First-principles data

DFT (r2SCAN) predicts that CsICl6 (R-3m) has a cell parameter a of 10.06 Å and a c lattice constant of 9.009 Å.